Task: estimate the binary-encounter-Bethe (BEB) theory on G0W0 levels//ωB97X-D3(BJ) result for gaseous MoOClBr (name: bromochlorooxomolybdenum) (remark: not checked against measurements).
Answer: total ionisation cross section σ_ion for 10 eV electrons 0.0353 Å², total ionisation cross section σ_ion for 12 eV electrons 0.411 Å², total ionisation cross section σ_ion for 15 eV electrons 2.28 Å², total ionisation cross section σ_ion for 20 eV electrons 5.65 Å², total ionisation cross section σ_ion for 30 eV electrons 9.83 Å² and total ionisation cross section σ_ion for 50 eV electrons 13.0 Å²

Q: What does r2SCAN with half a core hole give for an O atom (neighbours Ga at 1.81 Å (which has 4 O), Ga at 1.84 Å (4 O), Zn at 2.16 Å (4 O)) in amorphous Ga-Zn-O with Ga:Zn = 1:1 (melt-quench model no. 1, without defects, 1 eV smearing, energy calibration from the experimental ZnO peak position) (remark: such values missed their lab check; a learned potential made the glass)?
A: The rising-edge energy at 0.25 Mb in the O K-edge absorption spectrum is 532.35 eV, the O K-edge absorption centroid position in the 528–548 eV window is 539.06 eV, the energy position of peak 1 of 2 in the O K-edge X-ray absorption near-edge structure is 537.6 eV and the O K-edge photoabsorption peak location (no. 2 of 2) is 546.8 eV.

Q: What does DFT (LDA) give for polar orthorhombic (Pca21) HfO2 with N on 3.12% of the anion sites and compensating vacancies on 1.56% of the O sites ((111) film at -2% biaxial strain, Hf32O61N2 cell, lowest unconstrained path found for polarization reversal in 32 formula units) (remark: not checked against measurements)?
A: The ferroelectric switching energy barrier is 42.0 meV per formula unit.

Task: estimate the LAK with a full core hole on r2SCAN geometries result for an O atom (neighbours Zn at 2.00 Å (which has 4 O), Zn at 2.05 Å (4 O), In at 2.20 Å (6 O), In at 2.22 Å (5 O)) in amorphous In-Zn-O with In:Zn = 1:2 (melt-quench model no. 7, without defects, 1 eV smearing, energy calibration from the experimental ZnO peak position) (remark: not checked against measurements; a learned potential made the glass).
Answer: X-ray absorption cross-section σ at O K-edge peak 1 of 3 1.07 Mb, cross section at the 2nd of 3 maxima in the O K-edge NEXAFS 0.68 Mb and O K-edge XANES peak cross-section (peak 3 of 3) 0.59 Mb

Q: What does r2SCAN+rVV10 give for the reaction La(CF3COO)2* + Cl* → La vacancy + LaCl(CF3COO)2(g) at a top La atom (originally bonded to 8 Cl) on LaCl3(10-10) (1.96 nm² surface cell) (remark: not checked against measurements)?
A: The E_des(etch product) is 5.11 eV.

Task: estimate the transition-state theory on r2SCAN+rVV10 result for one N2 molecule in Na2Si2O5 in non-crystalline form (remark: not checked against measurements; a learned potential made the glass; uncertain by an order of magnitude or more; a real film may be far more permeable; in some cells a lower path may be missing, or what the saddle joins is unconfirmed, or the barrier is only a lower bound for its path, or one of the path's saddles is unconfirmed, so the barrier may be too low).
Answer: dilute-gas permeability at 25 °C (log10 of the value in mol/(m s Pa), median of 5 cells) -39.8, dilute-gas permeability at 200 °C (log10 of the value in mol/(m s Pa), median of 5 cells) -30.8 and dilute-gas permeability at 400 °C (log10 of the value in mol/(m s Pa), median of 5 cells) -26.1

Task: estimate the r2SCAN+rVV10 result for the band of the O-H stretch of hydrogen-bonded OH bonded to Si (mixed with the O-H stretch of weakly hydrogen-bonded OH bonded to Hf and Si; the lower in wavenumber of 2 such; one mode per cell) at the reacting site after the step O-HfCl3* + HCOOH → O-HfCl2(O2CH)* + HCl (earlier: HfCl4 binds at O-H and loses Cl as HCl) on SiO2(101) (α-cristobalite, 4.9 single silanols/nm²) (cell area 1.6 nm²) (remark: such values missed their lab check in r2SCAN+rVV10; the product may have lower forms; rough for a hydrogen-bonded group).
Answer: ν_anh (Morse estimate) 3400 cm^-1

Task: estimate the hybrid DFT (HSE06) result for the (P(Si) + P(Si)) complex in sinoite (disilicon dinitride oxide) (charge -1, spin 1/2, about C1 symmetry, nucleus: O with 2 Si at 1.62 Å, 3.16 Å from the atom with the most spin) (remark: this charge is never the stable one).
Answer: ¹⁷O A-tensor eigenvalue of smallest magnitude -11.8 MHz, ¹⁷O principal hyperfine coupling constant (middle by magnitude) -11.8 MHz, largest-magnitude principal value of the ¹⁷O hyperfine tensor -22.2 MHz and core correction A1c to the ¹⁷O Fermi-contact hyperfine coupling 2.50 MHz